First-principles data

ωB97M-V//ωB97X-D3(BJ) predicts that the gas-phase dissociation CrCpF⁺ → CrF + Cp⁺ (remark: not checked against measurements) has a dissociation energy at 0 K of 4.42 eV.
ωB97M-V//ωB97X-D3(BJ) gives the gas-phase dissociation Ti(NHMe)(NMe2)3⁻ → Ti(NMe2)3 + NHMe⁻ (remark: not checked against measurements) a dissociation energy at 0 K of 3.55 eV.